DFT results

compound & space group & case & theory & lowest zone-center optical phonon frequency (negative if imaginary) [cm^-1] \\
\hline
ordered Ga$_{0.75}$Al$_{0.25}$N & P3m1 & (0001) in-plane biaxial strain of +1% & GFN1-xTB (tight binding) & 72.01 \\
B3P2As & I-4m2 & +1% uniaxial strain along [100], other dimensions held & GFN1-xTB (tight binding) & 190.8 \\
ZnGa$_{2}$S$_{2}$Se$_{2}$ & C2 & - & SevenNet-l3i5 (machine-learned potential) & 79.04 \\
Cd2SSe & R3m & -3% biaxial strain in the (0001) plane & Stillinger-Weber (force field) & 85.31 \\
Mg$_{2}$Cd$_{2}$Se$_{3}$Te & P3m1 & (0001) in-plane biaxial strain of +3.6% & DFT (r2SCAN) & 31.72 \\
Ru$_{2}$Cu & Fm$\bar{3}$m & constrained to the Al$_{2}$Cu lattice & DFT (PBE) & 32.47 \\
ordered Sc$_{0.8}$Ga$_{0.2}$N & I4/mmm & constrained to the Sc$_{4}$InN$_{5}$ lattice & DFT (PBE) & -122.4 \\
Nb2Ta3C5 & C2/m & - & PET-MAD-S 1.6 (machine-learned potential) & 16.15 \\